compound; system; functional; remark; minimum segregation energy over all sites, relative to a substitutional site in bulk Al2O3 (negative if bound) [eV]
Y substituting for Al at the (01-12) twin boundary in corundum Al2O3; charge 0e, solute coverage 1/0.98 nm⁻²; DFT (PBEsol); not checked against measurements; -1.13